At the r2SCAN+rVV10 shifted to the HSE06 gap level, C10H15CuN3O4 (P-1) shows a refractive index at 589 nm (at 33° from b) of 1.56, a refractive index at 589 nm (at 17° from c) of 1.72 and a refractive index at 589 nm (at 35° from a) of 1.76.
At the r²SCAN level, tetragonal Ba₂Ag₄Ga₃Al (P4̄m2, tetragonal) shows a volume of 23 Å³ per atom.
According to r²SCAN, hexagonal BaIr₃Ga₂ (P6/mmm, hexagonal) has a quadrupole coupling size (Ga) of 36.7 MHz and a highest NQR line (Ga) of 18.3 MHz.
At the r²SCAN level, tetragonal Sc₂Al₂Ge₂C (I4/mmm, tetragonal) shows a field gradient Vzz (C) of -1.47 ×10²¹ V/m² and a field gradient's asymmetry (C) of 0.00.
At the r2SCAN+U level, Ag3CoF6 (P21/c) shows an elastic constant (C11) of 76.0 GPa, an elastic constant (C12) of 72.2 GPa, an elastic constant (C13) of 59.1 GPa, an elastic constant (C22) of 88.6 GPa, an elastic constant (C23) of 66.7 GPa and an elastic constant (C33) of 82.0 GPa.
According to r2SCAN+rVV10, triclinic RbBiCuBr₆ (P1, triclinic) has a calculated band gap of 0.9 eV.
According to r2SCAN+rVV10, CeAcUS6 (P-31c) has an electrons per atom (filled shells, U 6d) of 2.6, an electrons per atom (filled shells, U 5f) of 2.8, a band centre from the valence band top (filled shells, U 5f) of -0.92 eV, an electrons per atom (filled shells, S 3p) of 4.4 and a band centre from the valence band top (filled shells, S 3p) of -1.95 eV.
At the r²SCAN level, stannite Cu₂MnGeSe₄ shows a volume of 22 Å³ per atom.